clean Si(001)-2×1, band of the symmetric Si-Cl stretch of Cl bonded to Si (mixed with the Ge-Si stretch of Si bonded to three Cl and Ge; the higher in wavenumber of 2 such; one mode per cell) at the reacting site after the step SiHCl3(g) → SiCl3* + H* (at the two atoms of one dimer (bare Si and bare Ge)), 2.4 nm² cell
functional: r2SCAN+rVV10
remark: the product may have lower forms
average length of the bonds undergoing the stretching vibration: 2.051 Å
Cartesian interatomic force constant along the bond: 14.2 eV/Å²
fraction of the band's vibrational character from the assigned motion: 63 %

gaseous MoCl(NCMe)2⁻, singlet, anion of: bis(acetonitrile)chloromolybdenum
functional: r2SCAN-D4//ωB97X-D3(BJ)
singlet–triplet electronic energy gap (E_T − E_S): 0.37 eV